First-principles data

Q: What does r²SCAN+rVV10 give for a wurtzite-phase AlN(0001) layer between two platinum (111) contacts held at the same potential (8 cation planes thick, fcc Pt strained to fit the film, abrupt single-domain model, with 1/3 N added for each outermost cation at its top interface, polarized away from the top interface, at the interface that the polarization points away from) (remark: not checked against measurements; an electrode reconstructed)?
A: The areal density of N-N bonds is 4.0 per nm², the shortest length of N-N bonds is 1.41 Å and the mean length of N-N bonds is 1.41 Å.